When Ba2LiAgP2 (C2/m) is calculated with HSE, the average distance d_avg from Ag to the 3 nearest atoms is 2.622 Å and the average distance d_avg from Li to the 3 nearest atoms is 2.574 Å.

We ran GGA-PBEsol on BaZn3Al4 (P4/mmm) and found that its bulk modulus K is 64 GPa.

We ran DFT-LDA on NbSnS2Se2 (P-3m1) (+1.2% biaxial strain in the (0001) plane) and found that its average volume per atom is 21 Å³/atom.

When TiRh2In (Fm-3m) is calculated with HSE, the average volume per atom is 15 Å³/atom.

We ran HSE on SrCaAuP (F-43m) and found that its calculated lowest direct bandgap is 0.966 eV, its directionally averaged hole effective mass (harmonic mean) is 0.152 mₑ, its Hill shear modulus is 26.20 GPa, its E_Hill is 67.14 GPa, its elastic tensor component C11 is 118.2 GPa and its elastic tensor component C12 is 17.63 GPa.

When GaBNAs (P-6m2) (at 0.5 GPa) is calculated with HSE06+D3 (remark: doubtful: two programs disagree under rev-vdW-DF2), the calculated band-gap energy is 0.5 eV.

When SnGe5 (P3m1) (at 4.5 GPa) is calculated with SevenNet-l3i5 (machine-learned potential), the lowest Γ-point phonon frequency excluding acoustic modes (imaginary reported as negative) is 42.96 1/cm.

We ran HSE on Pr2Sn2O5S2 (I4/mmm) (on the lattice of Pr2Ti2O5S2) (remark: doubtful) and found that its calculated band-gap energy is 2.5 eV.